compound, symmetry, case, method, remark, isotropic ³³S hyperfine constant [MHz], ³³S anisotropic hf interaction constant b (A_parallel = a_iso + 2b) [MHz]
alpha-quartz SiO₂, P3₂21, "sulfur substituting for oxygen complexed with zirconium substituting for silicon (S_O–Zr_Si), charge +3, spin 1/2, about C1 symmetry, nucleus: S with 1 O at 1.58 Å and 1 Si at 2.34 Å, part of the defect and with the most spin", r2SCAN on HSE06 geometries, the isotropic part lacks core polarization, 73.0, 78.4